Calculated properties

When Ba3Y4O9 (#146) is calculated with GGA-PBEsol, the mh* (harmonic average over directions) is 1.148 m₀.